Computed values

At the PBEsol level, rhombohedral BiInTe₂ in R3̄m shows a Voigt–Reuss–Hill shear modulus of 22.80 GPa, an isotropic Young's modulus in the Voigt–Reuss–Hill (VRH) scheme of 56.97 GPa, a C11 of 70.57 GPa, a C12 of 18.39 GPa, a C13 of 29.30 GPa and a C33 of 47.76 GPa. According to PBEsol, Ga2Al2B3Sb7 in I-4m2 has a Voigt–Reuss–Hill shear modulus of 39.44 GPa, an isotropic Young's modulus in the Voigt–Reuss–Hill (VRH) scheme of 99.20 GPa, a C11 of 121.8 GPa, a C12 of 31.37 GPa, a C13 of 47.17 GPa and a C33 of 119.8 GPa. At the PET-OMat-S (machine-learned potential) level, trigonal LiInAs in P3̄m1 shows a Voigt–Reuss–Hill shear modulus of 24.35 GPa, an isotropic Young's modulus in the Voigt–Reuss–Hill (VRH) scheme of 60.25 GPa, a C11 of 72.65 GPa, a C12 of 17.92 GPa, a C13 of 21.41 GPa and a C33 of 77.73 GPa. According to PET-OMat-S (machine-learned potential), cubic ZrAuAl in F4̄3m has a Voigt–Reuss–Hill shear modulus of 47.53 GPa, an isotropic Young's modulus in the Voigt–Reuss–Hill (VRH) scheme of 125.2 GPa, a C11 of 168.8 GPa, a C12 of 86.19 GPa, a C44 of 52.19 GPa and a νH of 0.317. At the PBEsol level, monoclinic ScAsO₄ in P2/c shows a Voigt–Reuss–Hill shear modulus of 85.38 GPa, an isotropic Young's modulus in the Voigt–Reuss–Hill (VRH) scheme of 221.3 GPa, a νH of 0.296, a longitudinal sound velocity vl (polycrystalline) of 7.721 km s⁻¹ and a transverse wave speed cT in a polycrystalline solid of 4.155 km s⁻¹. At the PET-OMat-S (machine-learned potential) level, HfNb2Mo3 in Cmmm shows a Voigt–Reuss–Hill shear modulus of 48.41 GPa, an isotropic Young's modulus in the Voigt–Reuss–Hill (VRH) scheme of 133.7 GPa, a νH of 0.381, a longitudinal sound velocity vl (polycrystalline) of 4.918 km s⁻¹, a transverse wave speed cT in a polycrystalline solid of 2.160 km s⁻¹ and an elastic Debye temperature θD of 280.2 K. At the PET-MAD-S 1.6 (machine-learned potential) level, tetragonal RaAu₂I₆ in I4/mmm shows a Voigt–Reuss–Hill shear modulus of 8.06 GPa, an isotropic Young's modulus in the Voigt–Reuss–Hill (VRH) scheme of 21.99 GPa, a νH of 0.365, a longitudinal sound velocity vl (polycrystalline) of 2.398 km s⁻¹, a transverse wave speed cT in a polycrystalline solid of 1.105 km s⁻¹ and an elastic Debye temperature θD of 109.7 K. According to MACE-MPA-0 (machine-learned potential), Cs3RbO4 in C2 has a Voigt–Reuss–Hill shear modulus of 7.42 GPa, an isotropic Young's modulus in the Voigt–Reuss–Hill (VRH) scheme of 19.98 GPa, a largest normal-mode wavenumber at the simulation cell's Brillouin-zone center of 737.8 cm^-1, an excess enthalpy over a mechanical mixture of Cmce CsO and Cmce RbO of 7.795 meV per atom, a νH of 0.345 and a longitudinal sound velocity vl (polycrystalline) of 2.751 km s⁻¹.